Simulation summary

At the PBEsol level, the (110) face of scandium zirconium antimonide (ScZr₂Sb) (space group P4₂/mmc) shows a surface formation energy of 1.5 J/m².